{"formula": "aqueous [Cu(C3H4N2)3(H2O)2]²⁺", "case": "square pyramidal, doublet, ligand bound by 3 ring N, protonated at ring N ×3; ligand, in any protonation state: imidazole", "xc": "B3LYP-D4/C-PCM with 12 explicit outer waters", "average distance between Cu and the coordinating ring N of the ligand [angstrom]": 2.003, "mean copper–oxygen distance for inner-sphere water ligands [angstrom]": 2.197, "number of solute–H···OH₂ hydrogen bonds to the outer waters": 6, "H-bond count with outer waters (solute as acceptor)": 1}